Computed values

At the r2SCAN level, TaRu5Si4 (space group P4/mmm) (at 8 GPa) shows a density of states within about 0.2 eV of the Fermi energy of 0.330 states/eV per atom. According to vdW-DF3-opt2, BiCuIn (space group P6$_{3}$mc) has a density of states within about 0.2 eV of the Fermi energy of 0.478 states/eV per atom. At the HISS level, SSc$_{2}$Se$_{3}$Y$_{2}$ (space group Pm) ((001) biaxial strain, ε = -2%) shows a density of states within about 0.2 eV of the Fermi energy of 0.134 states/eV per atom, a strain energy per atom of 8.478 meV per atom and an average in-plane stress (tensile positive) of -3.224 GPa. At the r2SCAN level, AlBaInPd (space group R3m) (in the BaPdZnIn lattice) shows a density of states within about 0.2 eV of the Fermi energy of 0.707 states/eV per atom and a mean Fermi velocity ⟨v$_{F}$⟩ of 4.054 10⁵ m/s. At the HSE06 level, HfRuIrTl (space group F-43m) (on the lattice of HfRuIrAl) shows a density of states within about 0.2 eV of the Fermi energy of 0.073 states/eV per atom. According to HSE06, AgMo$_{6}$Ru (space group Pm$\bar{3}$) has a density of states within about 0.2 eV of the Fermi energy of 0.748 states/eV per atom. According to r²SCAN+rVV10, TiCoGe (space group P-62m) (-1.2% uniaxial strain along [11-20]) has a density of states within about 0.2 eV of the Fermi energy of 0.591 states/eV per atom, a near-E$_{F}$ spin polarization of 15.52 %, a largest on-site spin moment of 0.637 μB, a strain energy per atom of 1.231 meV per atom and a uniaxial stress σ (positive in tension) of -2.466 GPa. At the SG4 level, CHf$_{2}$InZr (space group P4/mmm) (in the Hf$_{2}$TiInC lattice) shows a density of states within about 0.2 eV of the Fermi energy of 0.492 states/eV per atom. At the PBEsol level, NiTi (space group P21/m) (-2% uniaxial strain along [100]) shows a density of states within about 0.2 eV of the Fermi energy of 0.713 states/eV per atom, a mean Fermi velocity ⟨v$_{F}$⟩ of 2.040 10⁵ m/s, a strain energy per atom of 2.016 meV per atom and a uniaxial stress σ (positive in tension) of -2.088 GPa. At the r2SCAN level, AgCu$_{5}$ (space group R32) (in the RhCu$_{5}$ lattice) shows a density of states within about 0.2 eV of the Fermi energy of 0.306 states/eV per atom, a direction-averaged ω$_{p}$ of 8.406 eV, a basal-plane Drude plasma energy ħω_p of 8.637 eV, a c-axis Drude plasma frequency of 7.922 eV, a direction-averaged ρλ of 7.416 10⁻¹⁶ Ω m² and a ρ$_{0λ}$ within the basal plane of 6.971 10⁻¹⁶ Ω m². According to BEEF-vdW, AlAsBSb (space group Pmm2) (uniaxial strain ε = +3% along [001]) has a density of states within about 0.2 eV of the Fermi energy of 0.080 states/eV per atom, a strain energy per atom of 6.904 meV per atom and a uniaxial stress σ (positive in tension) of 3.494 GPa. According to LDA, Ni3AgN (space group Pm-3m) (+1.5% biaxial strain in the (001) plane) has a density of states within about 0.2 eV of the Fermi energy of 1.026 states/eV per atom, a largest on-site spin moment of 0.000 μB, a strain energy per atom of 5.555 meV per atom and an average in-plane stress (tensile positive) of 5.638 GPa.